Simulation summary

Within LMBJ, Zn4Sn3SiP8 (C2, No. 5) is found to have a hole effective mass (harmonic mean over directions) of 0.288 m_e.
A neutral In-on-Si antisite (In_Si) (site 2 of 3) in La2Pd3InSi4 (P-4m2, No. 115) (30-atom cell, from the pure elements) was studied in DFT-PBEsol, where its formation enthalpy equals 0.96 eV.
Au2In2Bi (Cmc2_1, No. 36) was studied in PET-MAD-S 1.6 (machine-learned potential) (remark: without LO-TO splitting), where its highest Γ-point phonon frequency equals 145 cm-1.
A (11-20)-oriented surface of CaIn2 (P6_3/mmc, No. 194) (9.7 Å film) was studied in vdW-DF (remark: doubtful: it includes the strain energy of another functional's geometry), where its surface formation energy equals 0.67 J/m^2.
Within PET-OMat-S (machine-learned potential), BaAlGeF (P4/nmm) is found to have a V/N of 22.8 Å³ per atom.
The (010) surface of FrPbBi (Imm2) (10.8 Å film) was studied in DFT-HSE06, where its electron affinity χ equals 2.59 eV.
CaAg4P2 (P4_2/mnm, No. 136) was studied in DFT-PBEsol, where its bulk modulus B_0 equals 96 GPa.
The (010) surface of VPd11 (Cmmm) (5.8 Å film) was studied in DFT-HSE06, where its N(E) within ~0.2 eV of E_F equals 0.711 states/eV per atom.